Simulation summary

monoclinic NiCu2Sn2Sb2 (Cm) was studied in DFT (PBEsol) (remark: doubtful: the cell and its end members may not have kept one structure), where its ΔE_mix vs. R-3m NiCu2Sn4 and R-3m NiCu2Sb4 equals 17.89 meV per atom.